First-principles data

With r²SCAN+U, we obtain for CuRuO4 [Pnc2] an abs(C_Q) for Ru of 148 MHz and a max. NQR freq. (Ru) of 44.2 MHz.